Computed values

purple gold (AuAl2), substitutional tin on the gold site (SnAu), 1-in-16 replacement; r²SCAN (remark: doubtful); DOS near EF (about ±0.4 eV): 0.280 states/eV per atom
Hf3Zr2S6Te4 (P1), neutral tellurium vacancy (VTe) (site 3 of 4), 30 atoms per supercell, pure elements as reference; BEEF-vdW (remark: doubtful: it includes the strain energy of another functional's geometry); energy of formation: 2.40 eV